- GaAlNAs (P3m1, trigonal), (11-20) slab, 7.0 Å thick film: DFT (PBE) electron affinity χ 3.92 eV
- WMoTe4 (C2/m, monoclinic), isolated sheet, number of layers: 2: DFT (PBE) electron affinity χ 3.74 eV
- Si2GeSn (R3m), (11-20) surface, 8.3 Å film, hydrogen-capped: DFT (PBE) electron affinity χ 3.40 eV
- SnGeS2Se2 (Pm, monoclinic), isolated sheet, number of layers: 4: r²SCAN+rVV10 (remark: doubtful) electron affinity χ 5.51 eV
- MgCdSe2 (P3m1, trigonal), (11-20) slab, 4.3 Å thick film: DFT (PBE) electron affinity χ 3.60 eV
- SrH2 (Fm-3m, cubic), (110) slab, 8.3 Å thick film: WC electron affinity χ 1.88 eV
- VCoSi, slab cut parallel to the (110) plane, with a thickness of about 12 Å, orientation given in the ordered crystal's own axes: DFT (r2SCAN) electron affinity χ 4.41 eV
- PbCdSSe (P3m1), (11-20) surface, 8.1 Å film: r²SCAN+rVV10 electron affinity χ 3.88 eV
- 4H-GaSe, isolated sheet, number of layers: 3: rev-vdW-DF2 electron affinity χ 4.41 eV; vs measured: GaSe (phase not stated): electron affinity 3.35 eV
- Ba2Te3 (I41md), (110) surface, 4.7 Å film: WC electron affinity χ 2.88 eV
- Pb4S3O, isolated sheet: DFT (PBE) electron affinity χ 2.92 eV
- CaHfNP (R3m), (11-20) surface, 5.3 Å film: DFT (PBE) electron affinity χ 2.81 eV
- Ga3As2Sb (Imm2, orthorhombic), (010) slab, 18.5 Å thick film: HSE06@PBE electron affinity χ 3.79 eV
- α-cristobalite SiO2, (001) slab, 5.2 Å thick film: DFT (LDA) electron affinity χ 4.45 eV; vs measured: SiO2 (phase not stated): electron affinity 0.9 eV
- CsAlBr4 (Pnma, orthorhombic), (001) slab, 10.3 Å thick film: DFT (PBE) electron affinity χ 2.66 eV
- WSSe (P-3m1, trigonal), isolated sheet, layer count 1: vdW-DF-cx (remark: doubtful) electron affinity χ 4.09 eV
- Zn2SeS (P3m1), (11-20) surface, 3.9 Å film: DFT (r2SCAN) electron affinity χ 2.96 eV
- K4HgP2 (R-3m), (11-20) surface, 5.6 Å film: DFT (PBE) electron affinity χ 1.49 eV
- Cs2PdF6 (Fm-3m, cubic), (110) slab, 12.6 Å thick film: DFT (PBE) electron affinity χ 5.04 eV
- Hg5Se4Te (I-4m2, tetragonal), (100) slab, 8.8 Å thick film: DFT (LDA) electron affinity χ 4.77 eV
- MgZn2S3 (P3m1), (11-20) surface, 3.9 Å film: hybrid DFT (HSE06) electron affinity χ 2.81 eV
- CdZn3O4 (Cm, monoclinic), (010) slab, 8.3 Å thick film: DFT (PBEsol) electron affinity χ 4.94 eV
- CaFCl (P3m1, trigonal), isolated sheet, layer count 1: HSE06@PBE (remark: doubtful) electron affinity χ 1.96 eV
- sphalerite-type CdSe, (110) slab, 8.7 Å thick film: DFT (LDA) electron affinity χ 4.40 eV; vs measured: CdSe (hexagonal, P63mc): electron affinity 4.95 eV